{"compound": "PbGa2O5", "space_group": "Cmcm", "method": "HSE06", "calculated smallest direct band-gap energy Eg,dir [eV]": 2.44, "calculated E_gap with SO coupling [eV]": 2.20, "calculated minimum vertical band gap in the presence of SOC [eV]": 2.45}
{"compound": "AgTe2", "space_group": "P63/mmc", "method": "r²SCAN+rVV10", "interband imaginary permittivity ε″ at 0.5 eV": 29, "interband imaginary permittivity ε″ at 0.75 eV": 16, "interband imaginary permittivity ε″ at 1 eV": 10, "interband imaginary permittivity ε″ at 1.25 eV": 7.4, "interband imaginary permittivity ε″ at 1.5 eV": 11, "interband imaginary permittivity ε″ at 2 eV": 14}
{"compound": "BaSeS", "space_group": "Cccm", "method": "r²SCAN+rVV10", "bandgap pressure coefficient αP [meV/GPa]": 20.2, "calculated volume deformation potential of the band gap aV [eV]": -0.90, "calculated volume deformation potential of the minimum direct band gap [eV]": -1.37, "bulk modulus −V(∂P/∂V) [GPa]": 44.5}
{"compound": "NbMn3Rh4", "space_group": "P4/mmm", "method": "r2SCAN", "Nb 4d partial density of states at the Fermi level per eV per Nb atom": 0.42, "Mn 3d partial density of states at the Fermi level per eV per Mn atom": 0.11, "Rh 4d partial density of states at the Fermi level per eV per Rh atom": 0.16}
{"compound": "Zn2VWO6", "space_group": "P21/c", "method": "r²SCAN+U", "K0 [GPa]": 205}
{"compound": "Ba8Sn2Bi", "space_group": "C2/m", "method": "r2SCAN", "second-order elastic constant C44 [GPa]": 13.5, "second-order elastic constant C55 [GPa]": 7.7, "second-order elastic constant C66 [GPa]": 13.4, "second-order elastic constant C15 [GPa]": -0.8, "second-order elastic constant C25 [GPa]": -1.2, "second-order elastic constant C35 [GPa]": -1.8}
{"compound": "PbLa2S4", "space_group": "I-42d", "method": "r2SCAN", "ΔEf [eV per atom]": -1.97}
{"compound": "Mg6AuIn2", "space_group": "P-62m", "method": "r2SCAN", "unscreened intraband plasma energy [eV]": 5.37, "lowest of the three principal unscreened plasma energies [eV]": 4.85, "energy of the lowest-lying plasmon [eV]": 10.74, "plasmonic quality factor −ε1/ε2 at 633 nm": 0.94, "solar absorptivity of the opaque material [%]": 23, "luminous transmittance of a 10 nm thick film [%]": 15}